DFT results

We ran rigid-ion Morse (force field) on Li₈GeO₆ (space group R3̄, no. 148) (+1.6% biaxial strain parallel to (0001), zero out-of-plane strain) and found that its strain energy is 3.972 meV atom⁻¹ and its average in-plane stress (tensile positive) is 4.607 GPa.
When Ge2Sn3SiN8 (space group Pm) (-1.5% biaxial strain in the (100) plane) is calculated with PBE, the strain energy is 4.847 meV atom⁻¹ and the average in-plane stress (tensile positive) is -3.467 GPa.
When scrutinyite (lead dioxide) ((100) in-plane biaxial strain of +2%) is calculated with PET-OMAD-S+D3(BJ) (machine-learned potential), the strain energy is 2.781 meV atom⁻¹ and the average in-plane stress (tensile positive) is 1.657 GPa.
We ran r2SCAN on L12-ordered Fe₃Pt (+2% biaxial strain parallel to (001), zero out-of-plane strain) (remark: doubtful) and found that its strain energy is 11.07 meV atom⁻¹.
We ran MACE-MPA-0 (machine-learned potential) on PtNi₃Si₄ (space group Pm, no. 6) (+1% biaxial strain parallel to (001), zero out-of-plane strain) and found that its strain energy is 2.972 meV atom⁻¹ and its average in-plane stress (tensile positive) is 3.578 GPa.
We ran PET-MAD-S 1.6 (machine-learned potential) on a sheet of InSbTe₃ (uniaxial Δa/a_0 = +2%, with a the shortest lattice vector) and found that its strain energy is -0.519 meV atom⁻¹ and its uniaxial stress as force per unit width (positive for tension) is 0.099 N/m.
When Ni₂PCl (space group P4̄m2, no. 115) (+1.6% biaxial strain parallel to (110), zero out-of-plane strain) is calculated with PET-OMat-S (machine-learned potential), the strain energy is 5.078 meV atom⁻¹ and the average in-plane stress (tensile positive) is 3.103 GPa.
We ran SevenNet-l3i5 (machine-learned potential) on Fe₃AlO₆ (space group R3, no. 146) (uniaxial [0001] strain of +1.6%) and found that its strain energy is 1.905 meV atom⁻¹ and its uniaxial normal stress (compression negative) is 3.806 GPa.
We ran GFN1-xTB (tight binding) on a sheet of WMoS₄ (+3% in-plane uniaxial strain perpendicular to the shortest lattice vector, other dimensions fixed) and found that its strain energy is 7.869 meV atom⁻¹ and its uniaxial stress as force per unit width (positive for tension) is 2.675 N/m.
We ran PBE on CdZn₅O₆ (space group Cm, no. 8) ((010) in-plane biaxial strain of -4.5%) (remark: doubtful) and found that its strain energy is 25.18 meV atom⁻¹.
When Sn₃Si₅ (space group C2/c, no. 15) (uniaxial [100] strain of -1.2%) is calculated with GFN1-xTB (tight binding), the strain energy is 1.056 meV atom⁻¹ and the uniaxial normal stress (compression negative) is -1.104 GPa.
We ran MACE-MPA-0 (machine-learned potential) on CoAgCu₃ (space group Imm2, no. 44) (uniaxial [010] strain of -1.5%) and found that its strain energy is 0.394 meV atom⁻¹ and its uniaxial normal stress (compression negative) is -0.606 GPa.
We ran PBE+D3(BJ) on zirconium molybdate (space group P3̄m1, no. 164) ((0001) in-plane biaxial strain of -1.5%) and found that its strain energy is 2.269 meV atom⁻¹ and its average in-plane stress (tensile positive) is -1.614 GPa.
When ScGaAl₂N₄ (space group P4mm, no. 99) (uniaxial ε_[100] = -3%, ε_⊥ = 0) is calculated with PBEsol, the strain energy is 13.74 meV atom⁻¹ and the uniaxial normal stress (compression negative) is -15.95 GPa.
When Mg14AgSb (space group P-6m2) (-2% uniaxial strain along [0001]) is calculated with r2SCAN (remark: doubtful), the strain energy is 2.437 meV atom⁻¹.
When Au₂SrSnO₄ (space group P3̄m1, no. 164) ((101̄0) in-plane biaxial strain of +3.6%) is calculated with SevenNet-l3i5 (machine-learned potential), the strain energy is 17.44 meV atom⁻¹ and the average in-plane stress (tensile positive) is 4.245 GPa.
When high quartz (silica) (uniaxial [0001] strain of -1%) is calculated with r2SCAN, the strain energy is 0.487 meV atom⁻¹ and the uniaxial normal stress (compression negative) is -1.033 GPa.
When beta-copper gallium oxide ((100) in-plane biaxial strain of -0.5%) is calculated with PBEsol, the strain energy is 0.352 meV atom⁻¹ and the average in-plane stress (tensile positive) is -0.976 GPa.
When a sheet of NbWS₄ (in-plane ε_xx = ε_yy = +2.4%) is calculated with MACE-MPA-0 (machine-learned potential), the strain energy is 14.62 meV atom⁻¹ and the average in-plane stress (tensile positive) is 3.040 N/m.
When Al₂PSb (space group R3m, no. 160) ((0001) in-plane biaxial strain of -1%) is calculated with PBEsol, the strain energy is 2.169 meV atom⁻¹ and the average in-plane stress (tensile positive) is -1.415 GPa.
We ran PBE+D3(BJ) on MgI2 (space group R-3m) (-2.4% biaxial strain in the (0001) plane) and found that its strain energy is 7.975 meV atom⁻¹ and its average in-plane stress (tensile positive) is -1.605 GPa.
When Hf₃Nb₂Mo₃N₈ (space group Pm, no. 6) (uniaxial [100] strain of -1.5%) is calculated with PET-OMat-S (machine-learned potential), the strain energy is 2.470 meV atom⁻¹ and the uniaxial normal stress (compression negative) is -4.711 GPa.
When RuOS (space group Pmn2₁, no. 31) ((001) in-plane biaxial strain of -0.8%) is calculated with PBEsol, the strain energy is 2.037 meV atom⁻¹ and the average in-plane stress (tensile positive) is -3.273 GPa.
We ran SevenNet-l3i5 (machine-learned potential) on HfRe₂ (space group P6₃/mmc, no. 194) ((0001) in-plane biaxial strain of +1.5%) and found that its strain energy is 2.880 meV atom⁻¹ and its average in-plane stress (tensile positive) is 1.737 GPa.
We ran PBEsol on Ga3Al2As4Sb (space group R3m) (+2.4% biaxial strain in the (0001) plane, other dimensions held) and found that its strain energy is 12.88 meV atom⁻¹ and its average in-plane stress (tensile positive) is 3.499 GPa.
When HfTi3Si4 (space group P21/m) (+1.5% biaxial strain in the (001) plane) is calculated with MACE-MPA-0 (machine-learned potential), the strain energy is 6.692 meV atom⁻¹ and the average in-plane stress (tensile positive) is 4.534 GPa.
We ran PBE on Ni4GeSi3 (space group Pm) (+3% biaxial strain in the (001) plane) (remark: doubtful) and found that its strain energy is 18.26 meV atom⁻¹.
When Ba2ZrTiO6 (space group Pmm2) (-0.8% uniaxial strain along [100]) is calculated with rigid-ion Morse (force field) (remark: doubtful), the strain energy is 0.734 meV atom⁻¹ and the uniaxial normal stress (compression negative) is -2.156 GPa.
We ran PBEsol on InGa₃Al₂As₆ (space group P3m1, no. 156) (+1% biaxial strain parallel to (112̄0), zero out-of-plane strain) and found that its strain energy is 2.234 meV atom⁻¹ and its average in-plane stress (tensile positive) is 1.582 GPa.
We ran GFN1-xTB (tight binding) on TiMoS₄ (space group P6̄m2, no. 187) (uniaxial [11̄00] strain of -1.5%) (remark: doubtful: it relaxed to a cell whose proportions differ from the given one's by over 8%) and found that its strain energy is 1.473 meV atom⁻¹ and its uniaxial normal stress (compression negative) is -1.866 GPa.
We ran PET-OMat-S (machine-learned potential) on NiSe2 (space group Pa-3) (+3% biaxial strain in the (111) plane) and found that its strain energy is 12.31 meV atom⁻¹ and its average in-plane stress (tensile positive) is 3.736 GPa.
We ran MACE-MPA-0 (machine-learned potential) on HfTi3N4 (space group P4/mmm) (+3% biaxial strain in the (100) plane) and found that its strain energy is 25.82 meV atom⁻¹ and its average in-plane stress (tensile positive) is 13.06 GPa.